| crystal | space group | system | method | remark | mean distance to the nearest neighbour [Å] | distance between the film's outermost nuclei [Å] | shortest distance between two atoms [Å] |
|---|---|---|---|---|---|---|---|
| Ge<sub>2</sub>W(001) | I4/mmm, #139 | 8.2 Å film | DFT (PBEsol) | - | 2.668 | 6.842 | 2.655 |
| GeNi<sub>2</sub>Si(010) | Pmc2<sub>1</sub>, #26 | 5.6 Å film | DFT (LDA) | - | 2.240 | 4.098 | 2.201 |
| rutile-type O<sub>2</sub>Zr(001) | - | 6.5 Å film | DFT (PBEsol) | - | 1.950 | 4.995 | 1.929 |
| MnO<sub>2</sub>Zn(11-20) | P-6m2, #187 | 3.6 Å film | DFT (PBEsol) | not the ground state | 1.957 | 2.002 | 1.932 |